First-principles data

When ordered NiGe0.75Si0.25 (P2_1/m, no. 11) is calculated with DFT-r2SCAN, the shear modulus is 75.3 GPa, the E-modulus is 195 GPa, the lateral contraction ratio ν is 0.29, the mass density is 7.71 g/cm^3, the bulk modulus B is 155 GPa and the universal elastic anisotropy index is 1.5.
We ran r2SCAN+rVV10 on Cu2Ga2Se7Cl8 (C2/c, no. 15) and found that its hole density-of-states effective mass is 5.3 mₑ, its effective density of states for holes at room temperature is 3e+20 cm^-3 and its energy separation between the two highest valence bands is 0.00 eV.
When V3Fe5B2 (P4/mbm, no. 127) is calculated with DFT-r2SCAN, the average net Bader charge per V atom is 1.07 e, the average net Bader charge per Fe atom is -0.36 e and the average net Bader charge per B atom is -0.70 e.
We ran DFT-r2SCAN on Sr2CaZn (P4mm, no. 99) and found that its volume is 38.8 A^3/atom.